Simulation summary

We ran harmonic transition-state theory on RPBE//rev-vdW-DF2 on CH3CHNHCH3_ad → CH3CNHCH3_ad + H_ad on δ-Ni2Si (100) (Ni-terminated, axes b < a < c) and found that its lg(k_fwd/s⁻¹) at 200 °C is 7.9, its lg(k_fwd/s⁻¹) at 300 °C is 8.9, its lg(k_fwd/s⁻¹) at 400 °C is 9.7 and its common logarithm of the rate constant of the back reaction in s⁻¹ per site, at 300 °C and unit coverages is 7.8. We ran DLPNO-CCSD(T)/CBS//B3LYP-D4 plus ωB97M-V/SMD solvation with no outer waters on the aqueous equilibrium [Au(H2O)2]⁺ + C2H3N3 ⇌ [Au(C2H3N3)(H2O)]⁺ + H2O (ligand, in any protonation state: 1,2,4-triazole) (remark: the same calculation in ωB97M-V/SMD missed its lab check; the method's mean absolute error on like measurements is 9.5 log units) and found that its log10 K_assoc at T = 25 °C is 11.8. When the reaction [C4H8O]* + Mo(PhEt)2 → [C4H8O]Mo(PhEt)* + PhEt (Mo(PhEt)2 = bis(ethylbenzene)molybdenum) at a full inhibitor layer of butanal (bound by butanal → C4H8O*; 0.9 per nm²) on amorphous Si3N4 film surface with NH2 and NH site densities of 4.3 and 4.3 nm⁻², respectively (surface cell area 1.16 nm²) is calculated with rev-vdW-DF2//r2SCAN+rVV10 (remark: not checked against measurements; its edge-sharing tetrahedra may be unusually reactive; one patch of a glass that a learned potential made; the slab has a lower form), the adsorbed-product state energy with respect to the isolated reactants is 0.39 eV and the ΔE, separated reactants → separated products is 1.20 eV. When a pair of neutral Nb and W atoms in vacuum (lowest of the calculated electronic states) is calculated with scalar-relativistic r2SCAN, the highest occupied molecular orbital energy at a separation of 0.8 Å is -2.45 eV, the highest occupied molecular orbital energy at a separation of 0.9 Å is -2.72 eV, the highest occupied molecular orbital energy at a separation of 1 Å is -2.82 eV, the highest occupied molecular orbital energy at a separation of 1.1 Å is -2.87 eV, the highest occupied molecular orbital energy at a separation of 1.2 Å is -2.95 eV and the highest occupied molecular orbital energy at a separation of 1.3 Å is -3.09 eV. We ran DFT-HSE06 on B on C's site next to interstitial O in 4H-SiC (P63mc) (4H polytype, charge 0, spin 1/2, on the hexagonal site of C, about Cs symmetry, nucleus: Si with 1 O at 1.63 Å and 3 C at 1.85 Å, 2.68 Å from the atom with the most spin) (remark: this charge is never the stable one) and found that its N↑ − N↓ in the atom's Voronoi cell is 0.018 electrons, its site-projected net spin of s character (PAW sphere) is 0.006 electrons, its l = 1 component of the spin population in the atom's PAW sphere is 0.013 electrons and its d-projected spin magnetization within the atom's PAW sphere is 0.004 electrons. We ran DFT-HSE06 on the Li_{Zn}–V_{O} pair in InGaZnO4 (IGZO) (P2/m, #10) (Ga and Zn ordered in rows, charge 0, spin 1/2, on the O site with 3 In and 1 Zn at a mean 2.12 Å, about Cs symmetry, nucleus: Zn with 4 O at 1.97 to 2.03 Å, 4.85 Å from the atom with the most spin) (remark: this charge is never the stable one; the isotropic part lacks core polarization) and found that its isotropic hyperfine coupling constant of ⁶⁷Zn is 9.74 MHz and its ⁶⁷Zn dipolar hyperfine coupling T (A∥ = a_iso + 2T) is 0.36 MHz. When an F atom (in C4F4; bonded to C; one of 2 alike) of reacted hexafluorobutadiene (split into C4F4 (on Mo) and 2 × F (on Mo)) on bare Mo(110) surface (surface concentration Γ = 0.89 nm⁻²) is calculated with r2SCAN on r2SCAN+rVV10 geometries (remark: other products may be lower), the initial-state Bader charge of F (no core hole) is -0.66 e, the Bader charge on F in the core-hole state, including the charge of the hole is 0.03 e, the number of electrons gained by the adsorbate on core-hole formation from Bader analysis, which overestimates the charge transfer is 0.69 and the range (max − min) of F 1s shifts over like atoms in the initial-state approximation is 0.27 eV. We ran DFT-HSE06 on W_{Hf} in ordered Hf0.5Zr0.5O2 (Pc, #7) (M_tot = 3 μ_B at q = -1, M_tot = 2 μ_B at q = -2) (remark: one charge is never the lowest (negative U); the host also self-traps holes; such values missed their lab check) and found that its PL band width W(0 K) for hole capture by the -2 state is 0.50 eV. We ran PBE0-D3(BJ)//ωB97X-D3(BJ) on gaseous Mo(CO)⁻ (quartet, anion of: carbonylmolybdenum) (remark: a ground state's spin is unsure) and found that its relative electronic energy of the sextet (quartet = 0) is 0.07 eV and its ΔE_elec (doublet − quartet) is 0.32 eV. When P substituting for one Zr atom at a depth of 1.1 Å in Si-terminated ZrSi2(021) (axes c < a < b, P relaxes off the site) is calculated with RPBE on rescaled rev-vdW-DF2 geometries (remark: the same calculation in rev-vdW-DF2 missed its lab check on pure metals; a whole plane shifted sideways, so it may depend on the slab's size; metastable, as a structure with a displaced host atom lies lower), the E_subst for P replacing Zr, with μ(P) = E(PH3, gas) − (3/2)E(H2, gas) and μ(Zr) = E(solid Zr) per atom is 3.31 eV. When Sb_{P} in cubic gallium phosphide (neutral point defects, number density 1·10²⁰ cm⁻³) is calculated with HSE06 (partly with r2SCAN force constants) + T-matrix and Boltzmann transport (remark: the same calculation in r2SCAN missed its lab check), the mean defect scattering rate of 0.5 THz phonons is 0.017 ns⁻¹, the mean defect scattering rate of 1 THz phonons is 0.35 ns⁻¹, the mean defect scattering rate of 1.5 THz phonons is 3.2 ns⁻¹, the mean defect scattering rate of 2 THz phonons is 40 ns⁻¹ and the mean defect scattering rate of 3 THz phonons is 53 ns⁻¹. When a pair of neutral Sn and Hf atoms in vacuum (lowest electronic state found, unrestricted calculation) is calculated with scalar-relativistic PBE0 (remark: unlike r2SCAN's), the excess of α over β electrons at an interatomic distance of 1.5 Å is 0.00. When interstitial H in amorphous In-Ga-Zn oxide (In:Ga:Zn = 1:3:2) (168-atom sample no. 1) is calculated with DFT-r2SCAN (remark: a learned potential made the glass; not checked against measurements; the RPA puts such levels lower in energy), the (+1/-1) transition level below the conduction band minimum (most stable site for each charge state, hydride only for charge -1) is -0.80 eV and the E_CBM − ε(+1/-1), each charge state in its own ground-state site is -0.60 eV. When the gas-phase ion-pair formation e⁻ + Si(iPr)4 → Si(iPr)3⁺ + iPr⁻ + e⁻ is calculated with ωB97M-V//ωB97X-D3(BJ) (remark: not checked against measurements), the 0 K thermochemical threshold energy is 9.59 eV. When the reaction Hf(NH3)* + NH3(g) → Hf(NH3)2* at a top Hf atom (originally bonded to 6 F) on (100) surface of HfF4 (1.52 nm² supercell) is calculated with RPBE//r2SCAN+rVV10 (remark: not checked against measurements), the ΔE of ligand uptake is -0.35 eV. We ran rev-vdW-DF2 on cyclo-CH(O)CHCHCHCH adsorbed on Rh(211) and found that its q_Bader(ads) is -0.48 e, its change in work function due to adsorption of one adsorbate per 1.07 nm² is -0.55 eV and its highest unscaled harmonic adsorbate frequency ω_max is 3099 1/cm. When a periodically ordered alloy containing 1 Al_Ga per 4 Ga lattice sites in GaAs (gallium arsenide) (F-43m, #216) (neutral Ga3AlAs4 supercell, space group P-43m, (111)[11-2] shear, all other stress components relaxed) is calculated with DFT-r2SCAN, the E_strain at shear strain γ = 21% is 96.0 meV per atom, the E_strain at shear strain γ = 24.5% is 125.2 meV per atom, the E_strain at shear strain γ = 28% is 156.3 meV per atom, the E_strain at shear strain γ = 31.5% is 188.8 meV per atom, the E_strain at shear strain γ = 35% is 222.2 meV per atom and the E_strain at shear strain γ = 38.5% is 255.5 meV per atom. We ran B2GP-PLYP-D3(BJ)//ωB97X-D3(BJ) on the gas-phase ion-pair formation e⁻ + SbH2Br → SbH2⁺ + Br⁻ + e⁻ (remark: not checked against measurements) and found that its 0 K thermochemical threshold energy is 8.04 eV. When the band of the C-H stretch of CH bonded to two C (the higher in wavenumber of 2 such; one mode per cell) at the reacting site after the step O-H* + Hf(MeCp)2Me(OMe) → O-Hf(MeCp)2(OMe)* + CH4 on (0001)-oriented α-Al2O3 with a hydroxylated surface (15.3 bridging OH sites/nm²) (1.4 nm² surface cell) is calculated with r2SCAN+rVV10 (remark: such values missed their lab check in r2SCAN+rVV10; the product may have lower forms), the wave number (harmonic) is 3221 1/cm, the anharmonicity-corrected wavenumber (Morse model) is 3097 1/cm and the harmonic wavenumber ν̃ of the deuterated analogue (D instead of H) is 2388 1/cm. When ScRu6P4 (P-6m2, #187) (r2SCAN-optimized geometry) is calculated with r2SCAN + Boltzmann transport with a constant mean free path (remark: not checked against measurements), the orbital contribution to the transverse MR ratio (3-axis avg., B·λ = 100 T·nm) is 1.6 %, the orbital contribution to the transverse MR ratio (3-axis avg., B·λ = 1000 T·nm) is 47 %, the longitudinal orbital MR ratio [ρ(B) − ρ(0)]/ρ(0) at Bℓ = 100 T nm, three-axis mean is 0.94 % and the longitudinal orbital MR ratio [ρ(B) − ρ(0)]/ρ(0) at Bℓ = 1000 T nm, three-axis mean is 25 %. We ran ωB97M(2)//PBE0-D3(BJ) on the gas-phase reaction Zn(NHMe)2 → Zn(NHMe) + NHMe (remark: not checked against measurements) and found that its bond strength as the dissociation enthalpy at T = 298 K is 325.3 kJ/mol. When the reaction SnHF(g) + e⁻ → SnH⁺(g) + F⁻(g) + e⁻ is calculated with r2SCAN-D4//ωB97X-D3(BJ) (remark: not checked against measurements), the 0 K thermochemical threshold energy is 9.13 eV. We ran ωB97M-V/SMD//B3LYP-D4 on the second transition state in the aqueous cleavage of the Ge-Ge bond of GeH2(GeH3)-GeH3 (a cluster model of germanium) by H3PO4 (3 further explicit waters, etchant at 1 mol/L, direct path with no adduct; at this point: H transfer) and found that its intrinsic atomic orbital partial charge on the central germanium atom is 0.69 e and its leaving Ge atom charge (IAO) is -0.18 e. We ran B3LYP-D4/C-PCM with no outer waters on aqueous [La(HO2)2(H2O)5]⁺ (distorted tricapped trigonal prismatic, singlet, ligand bound by 2 O and 2 OH, protonated at coordinated O ×2; ligand, in any protonation state: peroxide) and found that its highest ν_harm is 3841 1/cm.